Simulation summary

## α-cristobalite-type SiO2(101) with a surface fluorine concentration of 4.9 × 10¹⁸ atoms m⁻², surface Si atom (bonded to F and 3 O, and to N of the adsorbate; 1.2 Å below the adsorbate-free surface's top heavy atom) beside intact adsorbed SiMe2(NMe2)2, adsorbed at an areal density of 0.61/nm²
PBEsol ΔSCF on r²SCAN+rVV10 geometries results
remark: its lab check passed, but had no case like this
Si 2p3/2 core ionization energy (relative to the vacuum level of the surface with no adsorbate, calibrated using one experimental peak): 109.13 eV
binding energy offset of the silicon 2p3/2 photoemission peak from the substrate's own peak: -0.37 eV

## bare β-Si3N4(0001), surface Si atom (bonded to 3 N, and to C of the adsorbate; 0.2 Å below the adsorbate-free surface's top heavy atom) beside reacted Ta(NMe2)5 (split into C8H23N4Ta (on N and Si), H (on N) and C2H6N (on Si)), coverage 0.67 per nm²
HSE06 ΔSCF on r²SCAN+rVV10 geometries results
remark: its lab check passed, but had no case like this; the surface is metastable, as it has a lower form; other products may be lower
Si 2p3/2 core ionization energy (relative to the vacuum level of the surface with no adsorbate, calibrated using one experimental peak): 106.25 eV
binding energy offset of the silicon 2p3/2 photoemission peak from the substrate's own peak: -0.56 eV

## bare TiSi2 (001) substrate (C54 phase), surface Si atom (bonded to 4 Ti and Si, and to Ta of the adsorbate; 0.1 Å above the adsorbate-free surface's top heavy atom) beside intact adsorbed Ta(NtBu)(NEt2)3, adsorbed at an areal density of 0.64/nm²
RPBE ΔSCF on r²SCAN+rVV10 geometries results
remark: its lab check passed, but had no case like this; the thin slab distorts; the surface is metastable, as it has a lower form; partly dissociated, with a bond stretched by over 18%; at best metastable, as a reacted form is lower; a bond of the surface opens
Si 2p3/2 core-level binding energy relative to EF (calibrated against one experimental peak): 98.74 eV
binding energy offset of the silicon 2p3/2 photoemission peak from the substrate's own peak: -0.34 eV

## Cl-terminated Si(111) (one Cl per top-layer Si atom), surface Si atom (bonded to Cl and 2 Si, and to O of the adsorbate; 1.8 Å below the adsorbate-free surface's top heavy atom) beside reacted H2O2 (split into H2O (with no bond to the surface) and O (on Si)), adsorbed at an areal density of 0.87/nm²
HSE06 ΔSCF on r²SCAN+rVV10 geometries results
remark: other products may be lower
Si 2p3/2 core ionization energy (relative to the vacuum level of the surface with no adsorbate, calibrated using one experimental peak): 106.59 eV
binding energy offset of the silicon 2p3/2 photoemission peak from the substrate's own peak: 1.37 eV